cleavage of the Si–N bond of the silicon nitride cluster model Si(NH2)2(OH)-NH2 by H3PO4 in aqueous solution, 3 extra explicit H2O, [etchant] = 1 M, associative pathway
functional: PBE0-D3(BJ)/SMD//B3LYP-D4
remark: this method missed its lab check
ΔG_RC relative to isolated reactants (T = 25 °C): -22.8 kJ/mol
ΔG at 25 °C from the separated reactants to the first transition state (Si–O bond formation with hydrogen transfer): -0.9 kJ/mol
free-energy difference at 25 °C (first intermediate, an adduct, minus separated reactants): -80.9 kJ/mol
second-intermediate free energy referenced to the free reactants (adduct, 25 °C): -81.3 kJ/mol
relative free energy of TS2 at 25 °C (Si-N cleavage, separated reactants taken as zero): -37.0 kJ/mol
free energy of the product complex with respect to the isolated reactants at 25 °C: -87.2 kJ/mol

OH⁻-mediated Ge–Ge scission of Ge(GeH3)(SiH3)(OH)-GeH3 (a cluster representing SiGe) in aqueous medium, 3 extra explicit H2O, [etchant] = 1 M, associative pathway
functional: ωB97M-V/C-PCM//B3LYP-D4
remark: this method missed its lab check
ΔG_RC relative to isolated reactants (T = 25 °C): 10.8 kJ/mol
ΔG at 25 °C from the separated reactants to the first transition state (Ge–O bond formation with hydrogen transfer): 29.1 kJ/mol
free-energy difference at 25 °C (first intermediate, an adduct, minus separated reactants): 29.8 kJ/mol
Gibbs energy change from the separated reactants to transition state 2 (Ge–Ge bond scission) at 25 °C: 59.3 kJ/mol
Gibbs energy of the 2nd intermediate with respect to the infinitely separated reactants at 25 °C (bond ruptured, new group attached to the centre): 43.7 kJ/mol
Gibbs free energy of TS3 (H transfer) relative to the separated reactants at 25 °C: 75.2 kJ/mol

aqueous oxidation of the Si-H bond of Si-H on the dimer of a nine-atom cage cut from Si(100) and capped with H (a cluster model of silicon) by HO2⁻, 3 additional explicit water molecules, 1 M etchant, stepwise oxidation
functional: ωB97M-V/SMD//B3LYP-D4
remark: this method missed its lab check
ΔG_RC relative to isolated reactants (T = 25 °C): 15.7 kJ/mol
ΔG of TS1 for Si-O bond formation at 25 °C with respect to the separate reactants: 29.3 kJ/mol
G_rel of the intermediate (adduct, 25 °C, separated reactants as reference): 14.9 kJ/mol
free energy of the product complex with respect to the isolated reactants at 25 °C: -409.0 kJ/mol

H3O⁺-promoted hydrolysis of the Si–F bond of Si(OH)3-F in aqueous acid, 3 extra explicit H2O, [etchant] = 1 M, associative pathway
functional: r²SCAN-D4/SMD//B3LYP-D4
remark: this method missed its lab check; probably too high, as the hydronium must stay beside the bond
ΔG_RC relative to isolated reactants (T = 25 °C): 23.1 kJ/mol
ΔG of TS1 for Si-O bond formation at 25 °C with respect to the separate reactants: 58.5 kJ/mol
G_rel of the intermediate (adduct, 25 °C, separated reactants as reference): 56.1 kJ/mol
Gibbs energy change from the separated reactants to transition state 2 (Si–F bond scission accompanied by 2 hydrogen transfers) at 25 °C: 90.5 kJ/mol
free energy of the product complex with respect to the isolated reactants at 25 °C: 54.1 kJ/mol

the aqueous cleavage of the Si-Si bond of Si(SiH3)F2-SiH3 (a cluster model of silicon) by OH⁻, 3 further explicit waters, etchant at 1 mol/L, associative path
functional: ωB97M-V/C-PCM//B3LYP-D4
remark: this method missed its lab check
ΔG_RC relative to isolated reactants (T = 25 °C): 24.2 kJ/mol
Gibbs activation energy ΔG‡ of TS1 measured from the separate reactants (2 H transfers with formation of the Si-O bond, 25 °C): 31.9 kJ/mol
free-energy difference at 25 °C (first intermediate, an adduct, minus separated reactants): -59.1 kJ/mol
Gibbs energy change from the separated reactants to transition state 2 (Si–Si bond scission) at 25 °C: -19.5 kJ/mol
Gibbs energy of the 2nd intermediate with respect to the infinitely separated reactants at 25 °C (bond ruptured, new group attached to the centre): -29.8 kJ/mol
free energy at 25 °C of the third activated complex (2 hydrogen transfers) with the separated reactants taken as zero: -21.1 kJ/mol

aqueous-phase reaction of F⁻ with SiH2F-SiH3 (Si cluster model) that breaks the Si-Si bond, 3 extra explicit H2O, [etchant] = 1 M, associative pathway
functional: DLPNO-CCSD(T)/CBS//B3LYP-D4 plus ωB97M-V/SMD solvation
remark: this method missed its lab check
ΔG_RC relative to isolated reactants (T = 25 °C): 28.6 kJ/mol
free-energy difference at 25 °C (first intermediate, an adduct, minus separated reactants): 5.9 kJ/mol
Gibbs energy change from the separated reactants to transition state 2 (Si–Si bond scission) at 25 °C: 61.6 kJ/mol
Gibbs energy of the 2nd intermediate with respect to the infinitely separated reactants at 25 °C (bond ruptured, new group attached to the centre): 55.3 kJ/mol
Gibbs free energy change ΔG from the free reactants to the 3rd intermediate (bond broken, central atom bearing a new group) at 25 °C: 53.5 kJ/mol
ΔG‡ of TS4 measured from the separated reactants at 25 °C (step with 2 H transfers): 63.4 kJ/mol

oxidation of the Si–Ge bond in the SiGe cluster model SiF3-GeH3 by H2O2 in aqueous solution, 3 additional explicit water molecules, 1 M etchant, stepwise oxidation
functional: ωB97M-V/SMD//B3LYP-D4
remark: this method missed its lab check
ΔG_RC relative to isolated reactants (T = 25 °C): 27.4 kJ/mol
ΔG at 25 °C from the separated reactants to the first transition state (Si–O bond formation with hydrogen transfer): 37.3 kJ/mol
G_rel of the intermediate (adduct, 25 °C, separated reactants as reference): 33.2 kJ/mol
Gibbs free energy of TS2 (Ge–O bond formation, Si–Ge and O–O bond cleavage, H transfer) relative to the separated reactants at 25 °C: 62.1 kJ/mol
free energy of the product complex with respect to the isolated reactants at 25 °C: -449.3 kJ/mol

H3O⁺-assisted hydrolysis of AlCl2(H2O)–AsH2 (a cluster mimicking AlAs) at the Al–As bond in water, reactants plus 3 explicit H2O, etchant conc. 1 M, hydrolysis route
functional: ωB97M-V/SMD//B3LYP-D4
remark: this method missed its lab check; includes the metal's uptake of water; the metal may hold too few waters
ΔG_RC relative to isolated reactants (T = 25 °C): 22.6 kJ/mol
G(TS1) − G(separated reactants) for H transfer at 25 °C: 45.3 kJ/mol
G_rel of the intermediate (bond retained, no new ligand but H₂O on the metal, T = 25 °C, isolated reactants as zero): -61.0 kJ/mol
free energy of the product complex with respect to the isolated reactants at 25 °C: -75.4 kJ/mol

the aqueous cleavage of the Si-Ge bond of SiH(GeH3)(OH)-GeH3 (a cluster model of SiGe) by HF, 3 further explicit waters, etchant at 1 mol/L, associative path
functional: LC-ωPBE-D3(BJ)/SMD//B3LYP-D4
remark: this method missed its lab check
ΔG_RC relative to isolated reactants (T = 25 °C): 14.2 kJ/mol
Gibbs activation energy ΔG‡ of TS1 measured from the separate reactants (2 H transfers with formation of the Si-F bond, 25 °C): 55.7 kJ/mol
free-energy difference at 25 °C (first intermediate, an adduct, minus separated reactants): 61.3 kJ/mol
relative free energy of TS2 at 25 °C (Si-Ge cleavage, separated reactants taken as zero): 85.9 kJ/mol
Gibbs energy of the 2nd intermediate with respect to the infinitely separated reactants at 25 °C (bond ruptured, new group attached to the centre): 73.8 kJ/mol
free energy of the product complex with respect to the isolated reactants at 25 °C: -73.2 kJ/mol

the aqueous cleavage of the Si-Si bond of SiH2(SiH3)-SiH3 (a cluster model of silicon) by F⁻, 3 further explicit waters, etchant at 1 mol/L, associative path
functional: r²SCAN-D4/SMD//B3LYP-D4
remark: this method missed its lab check
ΔG_RC relative to isolated reactants (T = 25 °C): 34.6 kJ/mol
ΔG of TS1 for Si-F bond formation at 25 °C with respect to the separate reactants: 68.8 kJ/mol
free-energy difference at 25 °C (first intermediate, an adduct, minus separated reactants): 61.5 kJ/mol
Gibbs energy of the 2nd intermediate with respect to the infinitely separated reactants at 25 °C (bond ruptured, new group attached to the centre): 102.8 kJ/mol
Gibbs free energy of TS3 (Si–O bond formation with H transfer) relative to the separated reactants at 25 °C: 96.4 kJ/mol
free energy of the product complex with respect to the isolated reactants at 25 °C: -18.3 kJ/mol

H3PO4-induced splitting of Ge(OH)3-OGe(OH)3 (GeO2 model cluster) at its Ge–O bond under aqueous conditions, 3 extra explicit H2O, [etchant] = 1 M, associative pathway
functional: r²SCAN-D4/SMD//B3LYP-D4
remark: this method missed its lab check
ΔG_RC relative to isolated reactants (T = 25 °C): -6.9 kJ/mol
ΔG of TS1 for Ge-O bond formation at 25 °C with respect to the separate reactants: 14.2 kJ/mol
G_rel of the intermediate (adduct, 25 °C, separated reactants as reference): 5.3 kJ/mol
Gibbs free energy ΔG at 25 °C of the second transition state, in which the Ge–O bond breaks and H is transferred, referenced to infinitely separated reactants: 17.6 kJ/mol
free energy of the product complex with respect to the isolated reactants at 25 °C: 3.4 kJ/mol

aqueous Si–N cleavage of the Si(NHSiH3)3-NH2 cluster model of SiN_x with water as the reactant and HF as the promoter, 3 extra explicit H2O, [etchant] = 1 M, associative pathway
functional: r²SCAN-D4/SMD//B3LYP-D4
remark: this method missed its lab check
ΔG_RC relative to isolated reactants (T = 25 °C): -8.1 kJ/mol
ΔG at 25 °C from the separated reactants to the first transition state (Si–O bond formation with hydrogen transfer): 37.3 kJ/mol
G_rel of the intermediate (adduct, 25 °C, separated reactants as reference): 6.0 kJ/mol
free energy of the product complex with respect to the isolated reactants at 25 °C: -69.5 kJ/mol